Crystal, Symmetry, Functional, Calculated band gap [eV]
triclinic C16H8N2, "P-1, No. 2", HSE06+D3, 2.18